| Formula | Symmetry | System | Functional | Remark | Result |
|---|---|---|---|---|---|
| GaAl2PSb2 | P3m1 | +3.6% biaxial strain in the (0001) plane | r2SCAN meta-GGA | without LO-TO splitting | maximum zone-center phonon frequency (no LO-TO splitting) 416 cm^-1 |
| hexagonal Mg5HgO6 | P-6m2, No. 187 | - | mBJ | - | electron effective mass 0.34 m_0 |
| tetragonal Heusler FeRh2Sn | - | - | rev-vdW-DF2 | not the ground state | mean atomic volume 14.9 Å³/atom |
| rhombohedral ZnPbF6 | R-3, No. 148 | - | PBE0+SOC | - | calculated E_gap 4.97 eV |
| cubic TiPdNiAl | F-43m, No. 216 | - | r2SCAN+rVV10 | - | mean atomic volume 13.7 Å³/atom |
| tetragonal Sc2VZnN | P4/mmm, No. 123 | - | N12 | - | mean atomic volume 14.8 Å³/atom |
| cubic InGa | Fd-3m, No. 227 | - | DFT-LDA | doubtful | average electron speed at the Fermi level 9.685 10⁵ m/s |
| Ba4Cu | Pm-3m | on the lattice of Ba4Pt | DFT (PBEsol) | - | lowest ω_opt(Γ) (< 0 if imaginary) 38.17 cm^-1 |
| rhombohedral CaCrF6 | R-3m, No. 166 | with the lattice vectors of SrCrF6 | MACE-MPA-0 (machine-learned potential) | without LO-TO splitting | maximum zone-center phonon frequency (no LO-TO splitting) 544 cm^-1 |
| tetragonal Mg2CuAu4 | I4/mmm, No. 139 | - | HSE06 hybrid DFT | - | calculated E_gap 0.00 eV |
| tetragonal HgZnTe2 | P-4m2, No. 115 | - | GW (G0W0 from r2SCAN) | - | calculated E_gap 0.80 eV |
| tetragonal CdMg4O5 | I-4m2, No. 119 | - | r2SCAN meta-GGA | - | electron effective mass 0.41 m_0 |
| monoclinic Ag2ZnSnS3Te | Cm, No. 8 | - | HSE06 hybrid DFT | - | electron effective mass 0.15 m_0 |
| rhombohedral In4Al4NAs7 | R3m, No. 160 | - | HSE06 hybrid DFT | - | mean atomic volume 23.8 Å³/atom |
| PbCd2ZnSe4 | Pm | - | HSE06 hybrid DFT | - | calculated minimum direct band gap 1.998 eV |
| cubic TiRhP | F-43m, No. 216 | - | DFT-LDA | - | formation enthalpy -1.03 eV per atom |
| orthorhombic Rb2CuAuO4 | Amm2, No. 38 | - | DFT (PBEsol) | - | calculated minimum direct band gap 1.079 eV |
| monoclinic Cd2Sn2S3Se | Cm, No. 8 | with the lattice vectors of Pb2Sn2S3Se | HISS | - | calculated minimum direct band gap 1.802 eV |
| orthorhombic SnGe | Pmna, No. 53 | - | r2SCAN meta-GGA | - | density of states within about 0.2 eV of the Fermi energy 0.069 states/eV per atom |
| Sr3Al2O6 | I4/mmm | +0.8% biaxial strain in the (001) plane | rigid-ion Morse (force field) | - | energy relative to the unstrained structure 1.372 meV atom⁻¹; average in-plane stress (tensile positive) 2.074 GPa |
| GaAl6P4As3 | R3m | - | SevenNet-0 (machine-learned potential) | - | formation enthalpy -0.55 eV per atom |
| monoclinic PtPd4Bi | C2/m, No. 12 | - | LDA (VWN) | - | density of states within about 0.4 eV of the Fermi energy 0.787 states/eV per atom |
| Cs2Cu2Cl2IBr | Amm2 | +3% uniaxial strain along [001] | r2SCAN meta-GGA | - | calculated minimum direct band gap 2.104 eV |
| orthorhombic CoSn4 | Ccce, No. 68 | - | r2SCAN meta-GGA | - | mean atomic volume 22.2 Å³/atom |
| tetragonal MnNi2CuN | P4/mmm, No. 123 | - | DFT-LDA | not the ground state | density of states within about 0.2 eV of the Fermi energy 0.933 states/eV per atom; spin polarization ratio near the Fermi energy -14.24 %; maximum local spin moment 2.857 μ_B |
| tetragonal RhPt3Zn4 | P4/mmm, No. 123 | [100]–[001] shear strain: +1.5% | r2SCAN meta-GGA | - | average distance from each atom to its closest neighbor 2.595 Å; minimum distance from Zn to its nearest neighbors 2.587 Å; distance from zinc to the furthest atom in its first coordination sphere 3.085 Å |
| Ta3TiV2N6 | P-6 | - | HSE06 hybrid DFT | - | calculated E_gap 0.00 eV |
| KLaGeF6 | P3 | - | HSE06 hybrid DFT | - | elastic-constant Debye temperature T_D 294.6 K |
| AuCoP | F-43m | - | rev-vdW-DF2 | - | formation enthalpy 0.13 eV per atom |
| orthorhombic HfZrB4 | Pmmm, No. 47 | periodic 1/1 multilayer | r2SCAN meta-GGA | - | ρ(300 K) 5.1 μΩ cm |
| rhombohedral Hg7S3SeTe3 | R3m, No. 160 | - | SG4 | doubtful: it includes the strain energy of another functional's geometry | formation enthalpy -0.10 eV per atom |
| NbPd2 | I4/mmm | - | vdW-DF | - | density of states within about 0.2 eV of the Fermi energy 0.861 states/eV per atom; average electron speed at the Fermi level 2.829 10⁵ m/s |